First-principles data

Within r²SCAN, Ni2Fe4K3As6 (C2/m) is found to have a ΔHf of -0.39 eV/atom.
full-Heusler BiPd2Y was studied in r²SCAN, where its ΔHf equals -0.76 eV/atom.
Be2PtS3 (P-4m2) was studied in r²SCAN, where its ΔHf equals -0.99 eV/atom.
Mo3TeSe4S (P3m1) was studied in r2SCAN+rVV10, where its ΔHf equals -0.69 eV/atom.
Within r²SCAN, LaCuIn (P-62m) is found to have a ΔHf of -0.46 eV/atom.
Within r²SCAN, FeNiLiO3 (R3m) is found to have a ΔHf of -1.60 eV/atom.
Within PBEsol, Nb2N3 (Pnma) is found to have a ΔHf of -1.12 eV/atom.
Within PBE, rutile-type zirconia is found to have a ΔHf of -3.38 eV/atom. Experiment gives ZrO2 (monoclinic, P21/c) a formation enthalpy of -1100 kJ/mol, or -3.8 eV/atom (298 K).
Bi4OsI2 (I4/m) was studied in r2SCAN+rVV10, where its ΔHf equals -0.11 eV/atom.
Ti2CrO6 (P42/mnm) was studied in PBE, where its ΔHf equals -2.60 eV/atom.
ZnRhZrLu (P4/nmm) was studied in r²SCAN, where its ΔHf equals -0.60 eV/atom.
IrCuTeSe3 (P21) was studied in r²SCAN, where its ΔHf equals -0.25 eV/atom.
Within r²SCAN, Na4Al3Si3O12Cl (P-43n) is found to have a ΔHf of -2.92 eV/atom. Measurements on it find a formation enthalpy of -13458 kJ/mol for Na8Al6Si6O24Cl2 (sodalite, 298.15 K).
Within r2SCAN+rVV10, AlBSe3 (Cc) is found to have a ΔHf of -0.53 eV/atom.
SrPtIn4 (Cmcm) was studied in r²SCAN, where its ΔHf equals -0.61 eV/atom.
Within r2SCAN+rVV10, AgLuSe2 (P212121) is found to have a ΔHf of -1.35 eV/atom.
Within PBE, ScGeTe (P4/nmm) is found to have a ΔHf of -0.79 eV/atom.
lithium metagermanate (Cmc21) was studied in PBE0, where its ΔHf equals -2.04 eV/atom.
Within r²SCAN, RuYCa2O6 (Cmc21) is found to have a ΔHf of -2.57 eV/atom.
Rb3MnH5 (I4/mcm) was studied in r2SCAN+rVV10, where its ΔHf equals -0.25 eV/atom.
Pd8Ba3Ge8 (C2) (without spin polarization) was studied in r²SCAN, where its ΔHf equals -0.51 eV/atom.
TiOF (Pmmn) was studied in r²SCAN, where its ΔHf equals -3.31 eV/atom.
In2PtGd (Cmcm) was studied in r²SCAN, where its ΔHf equals -0.86 eV/atom.
FeHgO3 (R-3c) was studied in r²SCAN, where its ΔHf equals -0.90 eV/atom.